Crystal  System  Functional  Remark  Result
gaseous SiH2(NMe3)  name: dihydrido(trimethylamine)silicon  r2SCAN-D4//ωB97X-D3(BJ)  not checked against measurements; the ion is at best metastable; a dipole-bound anion wouldn't show in this basis  electron affinity (adiabatic, anion in loosely held pieces) 0.07 eV
gaseous SnMe3(NMe2)  name: (dimethylamido)trimethyltin  ωB97M-V//ωB97X-D3(BJ)  not checked against measurements; the ion is at best metastable  adiabatic electron affinity EA_ad -0.49 eV; anion vertical detachment energy 0.99 eV
gaseous AsH2I  name: iodoarsine  CCSD(T)//ωB97X-D3(BJ)  not checked against measurements  adiabatic electron affinity EA_ad 1.28 eV
gaseous NbOF  name: fluorooxoniobium  r2SCAN-D4//ωB97X-D3(BJ)  not checked against measurements; a ground state's spin is unsure  adiabatic electron affinity EA_ad 1.39 eV; anion vertical detachment energy 1.62 eV